crystal & symmetry & functional & result \\
\hline
LiPrHf2N4 & Cmcm & DFT (r2SCAN) & praseodymium 5d occupation number per atom 1.5; occupied Pr 5d band center relative to the valence band maximum -2.60 eV; hafnium 5d occupation number per atom 2.0; occupied Hf 5d band center relative to the valence band maximum -3.10 eV; nitrogen 2p occupation number per atom 4.2; occupied N 2p band center relative to the valence band maximum -2.44 eV \\
Y4As2PSe & P2/m & DFT (r2SCAN) & yttrium 4d occupation number per atom 2.0; arsenic 4s occupation number per atom 1.5; As 4s-band center vs. EF (occupied states) -11.18 eV; arsenic 4p occupation number per atom 4.0; As 4p-band center vs. EF (occupied states) -3.04 eV; phosphorus 3p occupation number per atom 4.0 \\